{"formula": "MgH4O2Cl2", "sg": "C2/m", "case": "under +1.12% shear between [001] and [010]", "xc": "PBE", "average nearest-neighbour interatomic distance [Å]": 1.371, "shortest Cl–X distance (X in the first shell) [Å]": 2.196, "longest Cl bond length in the first coordination shell [Å]": 2.215}
{"formula": "Ba2SrHf3O9", "sg": "Cmmm", "case": "with the lattice vectors of Ba2SrTi3O9", "xc": "PBE", "average nearest-neighbour interatomic distance [Å]": 2.154, "mean distance d_avg of the 6 nearest atoms from the Hf site [Å]": 1.996}
{"formula": "hafnium zirconate", "sg": "Pc", "case": "+1.5% biaxial (100) strain at constant perpendicular cell length", "xc": "PBE", "average nearest-neighbour interatomic distance [Å]": 2.097, "shortest O–X distance (X in the first shell) [Å]": 2.059, "longest O bond length in the first coordination shell [Å]": 2.355}
{"formula": "NbSn2O6", "sg": "P-3m1", "case": "with the lattice vectors of NbTi2O6", "xc": "PBE", "average nearest-neighbour interatomic distance [Å]": 2.090, "mean distance d_avg of the 8 nearest atoms from the Sn site [Å]": 2.137}
{"formula": "ZrWSe4", "case": "nanosheet", "xc": "PBEsol", "average nearest-neighbour interatomic distance [Å]": 2.577, "vertical distance between the top and bottom atoms [Å]": 3.364, "cell parameter a [Å]": 3.481, "unit-cell parameter b [Å]": 6.021, "mean distance d_avg of the 6 nearest atoms from the W site [Å]": 2.563}
{"formula": "SnSSe", "sg": "R3m", "case": "on the lattice of WSSe", "xc": "PBE+D3(BJ)", "average nearest-neighbour interatomic distance [Å]": 2.639, "mean distance d_avg of the 6 nearest atoms from the Sn site [Å]": 2.687}
{"formula": "rhombohedral cesium trichlorogermanate", "case": "+1.5% strain along [1-100], no Poisson relaxation", "xc": "PBE", "average nearest-neighbour interatomic distance [Å]": 2.701, "shortest Cs–X distance (X in the first shell) [Å]": 3.881, "longest Cs bond length in the first coordination shell [Å]": 3.998}
{"formula": "MnCo", "sg": "R-3m", "case": "+2% strain along [11-20], no Poisson relaxation", "xc": "PBE", "average nearest-neighbour interatomic distance [Å]": 2.464, "shortest Co–X distance (X in the first shell) [Å]": 2.464, "longest Co bond length in the first coordination shell [Å]": 2.501}
{"formula": "Ta6AsP5", "sg": "P-62m", "case": "+3% strain along [0001], no Poisson relaxation", "xc": "PBEsol", "average nearest-neighbour interatomic distance [Å]": 2.546, "shortest P–X distance (X in the first shell) [Å]": 2.532, "longest P bond length in the first coordination shell [Å]": 2.572}
{"formula": "NbSSe", "case": "nanosheet", "xc": "LDA", "average nearest-neighbour interatomic distance [Å]": 2.487, "vertical distance between the top and bottom atoms [Å]": 3.210, "cell parameter a [Å]": 3.342, "mean distance d_avg of the 6 nearest atoms from the Nb site [Å]": 2.511}
{"formula": "TaWMo2N4", "sg": "P3m1", "case": "+1% strain along [0001], no Poisson relaxation", "xc": "PBEsol", "average nearest-neighbour interatomic distance [Å]": 2.181, "shortest Mo–X distance (X in the first shell) [Å]": 2.163, "longest Mo bond length in the first coordination shell [Å]": 2.200}
{"formula": "barium yttrium niobate", "sg": "Fm-3m", "case": "under +3.6% shear between [110] and [001]", "xc": "PBEsol", "average nearest-neighbour interatomic distance [Å]": 2.196, "shortest Ba–X distance (X in the first shell) [Å]": 2.915, "longest Ba bond length in the first coordination shell [Å]": 3.046}
{"formula": "monoclinic hafnium(IV) oxide", "case": "+2.4% biaxial (001) strain at constant perpendicular cell length", "xc": "PBEsol", "average nearest-neighbour interatomic distance [Å]": 2.098, "shortest O–X distance (X in the first shell) [Å]": 2.065, "longest O bond length in the first coordination shell [Å]": 2.294}
{"formula": "YSc3In3N7", "sg": "I4mm", "case": "under +1.8% shear between [110] and [001]", "xc": "PBE", "average nearest-neighbour interatomic distance [Å]": 2.275, "shortest In–X distance (X in the first shell) [Å]": 2.313, "longest In bond length in the first coordination shell [Å]": 2.365}
{"formula": "PdInSi", "sg": "I4mm", "case": "with the lattice vectors of AuInSi", "xc": "PBEsol", "average nearest-neighbour interatomic distance [Å]": 2.729, "mean distance d_avg of the 4 nearest atoms from the Pd site [Å]": 2.537}
{"formula": "LiIn", "sg": "Pm-3m", "case": "with the lattice vectors of RhIn", "xc": "PBE", "average nearest-neighbour interatomic distance [Å]": 2.805, "mean distance d_avg of the 8 nearest atoms from the Li site [Å]": 2.805}
{"formula": "TiAl3O6", "sg": "R3", "case": "+2.25% biaxial (0001) strain at constant perpendicular cell length", "xc": "PBEsol", "average nearest-neighbour interatomic distance [Å]": 1.918, "shortest O–X distance (X in the first shell) [Å]": 1.892, "longest O bond length in the first coordination shell [Å]": 2.129}
{"formula": "MgScSe2I", "sg": "I-4m2", "case": "+0.75% shear strain between [001] and [100]", "xc": "PBEsol", "average nearest-neighbour interatomic distance [Å]": 2.649, "shortest I–X distance (X in the first shell) [Å]": 3.010, "longest I bond length in the first coordination shell [Å]": 3.016}
{"formula": "CsCl-type LiHg", "sg": "Pm-3m", "case": "with the lattice vectors of LiIn", "xc": "PBEsol", "average nearest-neighbour interatomic distance [Å]": 2.892, "mean distance d_avg of the 8 nearest atoms from the Hg site [Å]": 2.892}
{"formula": "GaAl3O6", "sg": "R3", "case": "under +4.5% shear between [1-100] and [11-20]", "xc": "PBE", "average nearest-neighbour interatomic distance [Å]": 1.875, "shortest Ga–X distance (X in the first shell) [Å]": 1.911, "longest Ga bond length in the first coordination shell [Å]": 2.142}
{"formula": "Pb3Zn3S5Se", "sg": "P3m1", "case": "with the lattice vectors of Hg3Zn3S5Se", "xc": "PBEsol", "average nearest-neighbour interatomic distance [Å]": 2.415, "mean distance d_avg of the 4 nearest atoms from the Pb site [Å]": 2.691}
{"formula": "Mo2Ni3P", "sg": "P63/mmc", "case": "-2.25% biaxial (10-10) strain at constant perpendicular cell length", "xc": "PBEsol", "average nearest-neighbour interatomic distance [Å]": 2.362, "shortest P–X distance (X in the first shell) [Å]": 2.238, "longest P bond length in the first coordination shell [Å]": 2.251}
{"formula": "K3Ta2NbO9", "sg": "P4/mmm", "case": "+2.25% shear strain between [100] and [001]", "xc": "PBEsol", "average nearest-neighbour interatomic distance [Å]": 2.151, "shortest Ta–X distance (X in the first shell) [Å]": 1.992, "longest Ta bond length in the first coordination shell [Å]": 1.993}
{"formula": "titanium(IV) oxide", "sg": "Fm-3m", "case": "with the lattice vectors of ZrO2", "xc": "PBE", "average nearest-neighbour interatomic distance [Å]": 2.216, "mean distance d_avg of the 8 nearest atoms from the Ti site [Å]": 2.216}
{"formula": "germanium(II) selenide", "case": "nanosheet, both in-plane lattice constants changed by +0.5%", "xc": "LDA", "average nearest-neighbour interatomic distance [Å]": 2.488, "vertical distance between the top and bottom atoms [Å]": 2.612, "shortest Ge–X distance (X in the first shell) [Å]": 2.488, "longest Ge bond length in the first coordination shell [Å]": 2.648}
{"formula": "InGa3P4", "sg": "R3m", "case": "+2.4% biaxial (11-20) strain at constant perpendicular cell length", "xc": "PBEsol", "average nearest-neighbour interatomic distance [Å]": 2.413, "shortest P–X distance (X in the first shell) [Å]": 2.388, "longest P bond length in the first coordination shell [Å]": 2.591}
{"formula": "InGaSe2", "sg": "I222", "case": "on the lattice of InGaTe2", "xc": "PBE", "average nearest-neighbour interatomic distance [Å]": 2.769, "mean distance d_avg of the 2 nearest atoms from the Se site [Å]": 2.587}
{"formula": "GaSBr", "sg": "Pmmn", "case": "on the lattice of CrSBr", "xc": "rVV10", "average nearest-neighbour interatomic distance [Å]": 2.471, "mean distance d_avg of the 6 nearest atoms from the Ga site [Å]": 2.494}
{"formula": "TiMo6Al", "sg": "Pm-3", "case": "+3% strain along [111], no Poisson relaxation", "xc": "PBE", "average nearest-neighbour interatomic distance [Å]": 2.593, "shortest Al–X distance (X in the first shell) [Å]": 2.807, "longest Al bond length in the first coordination shell [Å]": 2.847}
{"formula": "HfZrP2Br2", "case": "nanosheet", "xc": "PBE", "average nearest-neighbour interatomic distance [Å]": 2.619, "vertical distance between the top and bottom atoms [Å]": 3.611, "cell parameter a [Å]": 3.575, "unit-cell parameter b [Å]": 6.514, "mean distance d_avg of the 3 nearest atoms from the P site [Å]": 2.562}
{"formula": "Sn3Si5", "sg": "Cmm2", "case": "+2% strain along [100], no Poisson relaxation", "xc": "PBEsol", "average nearest-neighbour interatomic distance [Å]": 2.484, "shortest Si–X distance (X in the first shell) [Å]": 2.415, "longest Si bond length in the first coordination shell [Å]": 2.607}
{"formula": "Ga2BiBr", "sg": "P-6m2", "case": "on the lattice of Ga2BiI", "xc": "rev-vdW-DF2", "average nearest-neighbour interatomic distance [Å]": 2.735, "mean distance d_avg of the 3 nearest atoms from the Br site [Å]": 2.808}